{"compound": "InAl2As3", "space_group": "P3m1", "method": "GW (G0W0@LDA)", "theoretical bandgap energy [eV]": 1.18}
{"compound": "ordered GaTe₀.₅Se₀.₅", "system": "2D form, in-plane uniaxial ε = -1%, ⊥ shortest lattice translation", "method": "SevenNet-l3i5+D3(BJ) (machine-learned potential)", "softest optical mode frequency at q = 0 (negative if unstable) [cm⁻¹]": 35.45}
{"compound": "As₃B₂In", "space_group": "P6̄m2", "system": "pressure: 4 GPa", "method": "PBE+D3(BJ)", "unit cell dimension a [Å]": 3.371, "c [Å]": 20.82, "theoretical density [g/cm3]": 5.856, "mean NN distance [Å]": 2.151, "minimum first-shell distance around As [Å]": 1.946, "maximum distance from As to its first-shell neighbors [Å]": 2.706}
{"compound": "AgCoO2", "space_group": "R-3m", "system": "+0.75% uniaxial strain along [0001]", "method": "PBEsol", "softest optical mode frequency at q = 0 (negative if unstable) [cm⁻¹]": 88.84}
{"compound": "ordered SrZr₀.₅Ti₀.₅O₃", "space_group": "I4/m", "system": "+1.5% (100) biaxial strain", "method": "PBE", "theoretical direct gap Eg,dir [eV]": 2.688}
{"compound": "Ge₂NiRu", "space_group": "P2₁", "method": "PBE", "E_form [eV per atom]": -0.27}
{"compound": "FeNi₂O₃", "space_group": "P3̄m1", "system": "-0.8% (101̄0) biaxial strain", "method": "PBEsol", "remark": "not the ground state", "volume per atom [Å3/atom]": 9.0}
{"compound": "ordered Ge₀.₁Si₀.₉", "space_group": "Cm", "method": "PET-MAD-S 1.6 (machine-learned potential)", "remark": "without LO-TO splitting", "top zone-centre optical mode [cm⁻¹]": 505}